We ran PBE0@PBE on monoclinic Sn$_{3}$Ge$_{5}$S$_{4}$Se$_{4}$ (Pm, No. 6) and found that its computed direct band gap is 2.006 eV.

When trigonal Cd$_{8}$TeSe$_{7}$ (P3m1, No. 156) is calculated with PET-MAD-S 1.6+D3(BJ) (machine-learned potential), the compression modulus is 48 GPa.

We ran GGA-PBE on a (010)-oriented surface of orthorhombic InS (Pnnm, No. 58) (thickness t = 21.4 Å) and found that its surface energy is 0.76 J m⁻².

When SiO2 (P41212) is measured, the formation enthalpy is -909 kJ/mol (α-cristobalite, 298 K). When low cristobalite (SiO$_{2}$) is calculated with RPBE (remark: doubtful: it includes the strain energy of another functional's geometry), the ΔH$_{f}$ is -2.66 eV per atom.

We ran PET-MAD-S 1.6 (machine-learned potential) on the (11-20) surface of PtTe2 (P-3m1) (4.1 Å film) and found that its surface energy is 0.58 J m⁻².

When monoclinic SnSSe (Cm, No. 8) is calculated with DFT-LDA (remark: doubtful: it includes the strain energy of another functional's geometry), the ΔH$_{f}$ is -0.45 eV per atom.

We ran DFT-LDA on the (110) surface of MnFe2Si (Fm-3m) (7.8 Å film) (remark: doubtful) and found that its net spin moment is 0.52 μB per atom.

We ran PET-OMAD-S (machine-learned potential) on monoclinic VW$_{3}$Ge$_{2}$Si$_{6}$ (C2/m, No. 12) and found that its G$_{H}$ is 155.1 GPa and its Young's modulus (Voigt–Reuss–Hill average) is 369.1 GPa.

We ran HSE06@PBE on a two-dimensional crystal of trigonal ZrMoTeO$_{8}$ (P3m1, No. 156) (1 layer thick) (remark: doubtful) and found that its electron affinity χ is 5.13 eV.

When a (001)-oriented surface of monoclinic TiGe$_{2}$O$_{6}$ (C2, No. 5) (thickness t = 5.8 Å) is calculated with GGA-PBEsol, the electron affinity χ is 4.92 eV.

When a (100)-oriented surface of monoclinic GeSi$_{2}$ (C2/m, No. 12) (H-passivated thin film, t = 5.8 Å) is calculated with GGA-PBEsol, the electron affinity χ is 3.42 eV.

When rhombohedral MoSTe (R3m, No. 160) is calculated with PBE+D3(BJ), the unit-cell edge length a is 3.324 Å, the cell length c is 18.94 Å, the ρ is 7.027 g/cm³, the mean nearest-neighbour distance is 2.515 Å and the average interlayer spacing is 6.313 Å.